Simulation summary

According to r2SCAN, a Ga atom (with a share of the trapped electrons; neighbours O at 1.86, 1.91 and 2.00 Å; nearest metal In at 2.85 Å; 3.43 Å from the defect) at an O vacancy holding one H (charge -1; as H on metal; the missing O was bonded to 2 In and 2 Ga; nearest metals Ga at 1.8 Å, In at 2.3 Å, In at 2.6 Å, Ga at 3.4 Å and Ga at 3.5 Å) in amorphous indium gallium oxide with an atomic In:Ga ratio of 3:1 (remark: not checked against measurements; a learned potential made the glass; the structure isn't a minimum in HSE06; it may ionize in a larger cell; metals trap two of the electrons, and in HSE06 such forms are almost never as stable as charge +1; includes a lasting rearrangement of the glass; without the cell's charged background, about 0.2 eV higher per unit of positive charge; with the core hole its sign may differ) has an initial-state chemical shift of the Ga 1s binding energy from its mean in the defect-free film of 0.28 eV and an initial-state Ga 1s core-level binding energy shift relative to the same atom in the defect-free structure of 0.02 eV.
According to r2SCAN, a Ga atom (bonded to 4 O; 3.12 Å from the defect) at an O vacancy with one H 2.9 Å away (charge -1; as H on metal; the missing O was bonded to 3 Ga; the metals nearest to the vacant site are Ga at 1.5 Å, Ga at 1.6 Å, Ga at 2.1 Å, Ga at 3.1 Å and Ga at 3.5 Å) in amorphous Ga-Zn oxide (Ga:Zn = 5:1) (remark: not checked against measurements; a learned potential made the glass; metals trap two of the electrons; without the cell's charged background, about 0.2 eV higher per unit of positive charge; with the core hole its sign may differ) has an initial-state chemical shift of the Ga 1s binding energy from its mean in the defect-free film of -0.44 eV and an initial-state Ga 1s core-level binding energy shift relative to the same atom in the defect-free structure of -0.10 eV.
At the r2SCAN level, a Ga atom (bonded to 5 O; 3.68 Å from the defect) at an O vacancy (charge 0; the missing O was bonded to 2 In and 1 Ga; nearest metals In at 1.5 Å, In at 1.8 Å, Ga at 2.2 Å, In at 3.6 Å and Ga at 3.7 Å) in non-crystalline In–Ga–Zn oxide with [In]:[Ga]:[Zn] = 3:2:1 (remark: not checked against measurements; a learned potential made the glass; the structure isn't a minimum in HSE06; with the core hole its sign may differ) shows an initial-state chemical shift of the Ga 1s binding energy from its mean in the defect-free film of -0.08 eV and an initial-state Ga 1s core-level binding energy shift relative to the same atom in the defect-free structure of 0.16 eV.
At the r2SCAN level, a Ga atom (bonded to 4 O; to 5 O without the defect; 2.16 Å from the defect) at an O vacancy (charge +2; the missing O was bonded to 3 Ga; nearest metals Ga at 1.9 Å, Ga at 2.2 Å, Ga at 2.6 Å, In at 2.8 Å and Ga at 3.1 Å) in amorphous indium gallium oxide with an atomic In:Ga ratio of 1:2 (remark: not checked against measurements; a learned potential made the glass; includes a lasting rearrangement of the glass; without the cell's charged background, about 0.2 eV higher per unit of positive charge; with the core hole its sign may differ) shows an initial-state chemical shift of the Ga 1s binding energy from its mean in the defect-free film of 0.37 eV and an initial-state Ga 1s core-level binding energy shift relative to the same atom in the defect-free structure of 0.01 eV.
According to r2SCAN, a Ga atom (bonded to 4 O; 3.07 Å from the defect) at an O vacancy with one H 2.0 Å away (charge -1; as H on metal; the missing O was bonded to 1 In and 2 Ga; the metals nearest to the vacant site are In at 1.5 Å, Ga at 2.0 Å, Ga at 2.6 Å, Zn at 3.3 Å and Ga at 3.4 Å) in non-crystalline In–Ga–Zn oxide with [In]:[Ga]:[Zn] = 2:3:1 (remark: not checked against measurements; a learned potential made the glass; it may ionize in a larger cell; metals trap two of the electrons, and in HSE06 such forms are almost never as stable as charge +1; without the cell's charged background, about 0.2 eV higher per unit of positive charge; with the core hole its sign may differ) has an initial-state chemical shift of the Ga 1s binding energy from its mean in the defect-free film of -0.03 eV and an initial-state Ga 1s core-level binding energy shift relative to the same atom in the defect-free structure of 0.06 eV.
According to r2SCAN, a Ga atom (neighbours O at 1.84, 1.85, 1.90, 1.94 and 2.03 Å; nearest metal Zn at 2.98 Å; 2.53 Å from the defect) at interstitial H (charge +1; as a hydroxyl; nearest metals Zn at 2.4 Å, Ga at 2.5 Å, Ga at 2.5 Å, In at 2.7 Å and In at 2.8 Å) in amorphous In-Ga-Zn oxide (In:Ga:Zn = 1:4:1) (remark: not checked against measurements; a learned potential made the glass; without the cell's charged background, about 0.2 eV higher per unit of positive charge; with the core hole its sign may differ) has an initial-state chemical shift of the Ga 1s binding energy from its mean in the defect-free film of -0.28 eV and an initial-state Ga 1s core-level binding energy shift relative to the same atom in the defect-free structure of 0.41 eV.
At the r2SCAN level, a Ga atom (bonded to 4 O; 3.18 Å from the defect) at an O vacancy (charge +2; the missing O was bonded to 3 Zn; nearest metals Zn at 2.1 Å, Zn at 2.7 Å, Zn at 2.7 Å, Ga at 3.2 Å and Zn at 3.3 Å) in amorphous gallium zinc oxide with an atomic Ga:Zn ratio of 1:2 (remark: not checked against measurements; a learned potential made the glass; includes a lasting rearrangement of the glass; without the cell's charged background, about 0.2 eV higher per unit of positive charge; with the core hole its sign may differ) shows an initial-state chemical shift of the Ga 1s binding energy from its mean in the defect-free film of -0.34 eV and an initial-state Ga 1s core-level binding energy shift relative to the same atom in the defect-free structure of -0.14 eV.
At the r2SCAN level, a Ga atom (neighbours O at 1.80, 1.87, 1.87 and 1.88 Å; nearest metal In at 3.09 Å; 2.67 Å from the defect) at interstitial H (charge +1; as a hydroxyl; nearest metals In at 2.6 Å, Ga at 2.7 Å, In at 2.7 Å, In at 3.3 Å and In at 3.4 Å) in non-crystalline In–Ga–Zn oxide with [In]:[Ga]:[Zn] = 10:1:1 (remark: not checked against measurements; a learned potential made the glass; includes a lasting rearrangement of the glass; without the cell's charged background, about 0.2 eV higher per unit of positive charge; with the core hole its sign may differ) shows an initial-state chemical shift of the Ga 1s binding energy from its mean in the defect-free film of 0.40 eV and an initial-state Ga 1s core-level binding energy shift relative to the same atom in the defect-free structure of 0.36 eV.
At the r2SCAN level, a Ga atom (neighbours O at 1.81, 1.82, 1.87 and 1.90 Å; nearest metal Zn at 2.80 Å) in amorphous In-Ga-Zn oxide (In:Ga:Zn = 2:1:3) (defect-free, quenched sample 5) (remark: not checked against measurements; a learned potential made the glass) shows an initial-state chemical shift of the Ga 1s binding energy from its mean in the defect-free film of 0.20 eV.
According to r2SCAN, a Ga atom (bonded to 4 O; 2.52 Å from the defect) at interstitial H (charge -1; as a hydroxyl; nearest metals Zn at 2.5 Å, Ga at 2.5 Å, Ga at 2.6 Å, Zn at 2.9 Å and Ga at 3.1 Å) in non-crystalline In–Ga–Zn oxide with [In]:[Ga]:[Zn] = 1:2:1 (remark: not checked against measurements; a learned potential made the glass; it may ionize in a larger cell; metals trap two of the electrons, and in HSE06 such forms are almost never as stable as charge +1; includes a lasting rearrangement of the glass; without the cell's charged background, about 0.2 eV higher per unit of positive charge; with the core hole its sign may differ) has an initial-state chemical shift of the Ga 1s binding energy from its mean in the defect-free film of -0.55 eV and an initial-state Ga 1s core-level binding energy shift relative to the same atom in the defect-free structure of -0.33 eV.
At the r2SCAN level, a Ga atom (bonded to 4 O; 3.19 Å from the defect) at interstitial H (charge +1; as a hydroxyl; nearest metals Ga at 2.5 Å, Ga at 2.6 Å, In at 2.7 Å, Ga at 3.2 Å and Ga at 3.4 Å) in amorphous indium gallium oxide with an atomic In:Ga ratio of 1:5 (remark: not checked against measurements; a learned potential made the glass; includes a lasting rearrangement of the glass; without the cell's charged background, about 0.2 eV higher per unit of positive charge; with the core hole its sign may differ) shows an initial-state chemical shift of the Ga 1s binding energy from its mean in the defect-free film of -0.45 eV and an initial-state Ga 1s core-level binding energy shift relative to the same atom in the defect-free structure of 0.06 eV.
According to r2SCAN, a Ga atom (bonded to 4 O; 3.77 Å from the defect) at an O vacancy (charge +2; the missing O was bonded to 2 Ga and 1 Zn; nearest metals Ga at 2.0 Å, Zn at 2.2 Å, Ga at 2.2 Å, Ga at 2.9 Å and Ga at 2.9 Å) in non-crystalline In–Ga–Zn oxide with [In]:[Ga]:[Zn] = 1:3:2 (remark: not checked against measurements; a learned potential made the glass; without the cell's charged background, about 0.2 eV higher per unit of positive charge; with the core hole its sign may differ) has an initial-state chemical shift of the Ga 1s binding energy from its mean in the defect-free film of 0.30 eV and an initial-state Ga 1s core-level binding energy shift relative to the same atom in the defect-free structure of 0.20 eV.
According to r2SCAN, a Ga atom (bonded to 4 O; 3.05 Å from the defect) at an O vacancy holding one H (charge -1; as H on metal; the missing O was bonded to 3 Ga; nearest metals Ga at 1.7 Å, Ga at 1.7 Å, Ga at 2.0 Å, Ga at 3.3 Å and Ga at 3.3 Å) in amorphous Ga2O3 (a-Ga2O3) (remark: not checked against measurements; a learned potential made the glass; metals trap two of the electrons; without the cell's charged background, about 0.2 eV higher per unit of positive charge; with the core hole its sign may differ) has an initial-state chemical shift of the Ga 1s binding energy from its mean in the defect-free film of 0.33 eV and an initial-state Ga 1s core-level binding energy shift relative to the same atom in the defect-free structure of -0.06 eV.
At the r2SCAN level, a Ga atom (neighbours O at 1.89, 1.94, 1.99 and 2.00 Å; H at 1.66 Å; nearest metal Zn at 3.14 Å; 1.66 Å from the defect) at an O vacancy with one H 2.2 Å away (charge -1; as H on metal; the missing O was bonded to 2 Ga and 1 Zn; the metals nearest to the vacant site are Ga at 1.6 Å, Zn at 1.7 Å, Ga at 2.7 Å, Zn at 3.1 Å and Zn at 3.2 Å) in non-crystalline In–Ga–Zn oxide with [In]:[Ga]:[Zn] = 1:1:2 (remark: not checked against measurements; a learned potential made the glass; metals trap two of the electrons, and in HSE06 such forms are almost never as stable as charge +1; includes a lasting rearrangement of the glass; without the cell's charged background, about 0.2 eV higher per unit of positive charge; with the core hole its sign may differ) shows an initial-state chemical shift of the Ga 1s binding energy from its mean in the defect-free film of 0.04 eV and an initial-state Ga 1s core-level binding energy shift relative to the same atom in the defect-free structure of -0.33 eV.
According to r2SCAN, a Ga atom (bonded to 4 O; 3.91 Å from the defect) at an O vacancy (charge +2; the missing O was bonded to 4 In; nearest metals In at 2.2 Å, In at 2.5 Å, In at 2.5 Å, In at 2.6 Å and In at 3.1 Å) in non-crystalline In–Ga–Zn oxide with [In]:[Ga]:[Zn] = 4:1:1 (remark: not checked against measurements; a learned potential made the glass; without the cell's charged background, about 0.2 eV higher per unit of positive charge; with the core hole its sign may differ) has an initial-state chemical shift of the Ga 1s binding energy from its mean in the defect-free film of 0.21 eV and an initial-state Ga 1s core-level binding energy shift relative to the same atom in the defect-free structure of 0.09 eV.
At the r2SCAN level, a Ga atom (bonded to 4 O; 3.84 Å from the defect) at an O vacancy holding one H (charge -1; as H on metal; the missing O was bonded to 4 Zn; nearest metals Zn at 1.8 Å, Zn at 1.9 Å, Zn at 2.1 Å, Zn at 2.1 Å and Ga at 3.5 Å) in non-crystalline In–Ga–Zn oxide with [In]:[Ga]:[Zn] = 5:1:6 (remark: not checked against measurements; a learned potential made the glass; it may ionize in a larger cell; metals trap two of the electrons, and in HSE06 such forms are almost never as stable as charge +1; without the cell's charged background, about 0.2 eV higher per unit of positive charge; with the core hole its sign may differ) shows an initial-state chemical shift of the Ga 1s binding energy from its mean in the defect-free film of 0.19 eV and an initial-state Ga 1s core-level binding energy shift relative to the same atom in the defect-free structure of -0.21 eV.